First-principles data

Task: estimate the PBEsol result for the point defect Li_Mn in orthorhombic MnFeCo3Ni3 [Pmmm, #47] (1 in 4).
Answer: substitution energy 0.65 eV